DFT results

According to PBE, the point defect Vac_{Zr}⁰ (next to 6 C) in Zr₄C₃N (Pm3̄m, no. 221) (32-atom cell) has a near-Fermi-level density of states (DOS, window half-width ≈ 0.4 eV) of 0.275 states/eV per atom.

According to WC, a neutral Co-on-V antisite in VMoCo2Si2 (P-4m2) (24-atom cell) (remark: doubtful) has a near-Fermi-level density of states (DOS, window half-width ≈ 0.4 eV) of 0.491 states/eV per atom and a spin polarization near E_F of -32.64 %.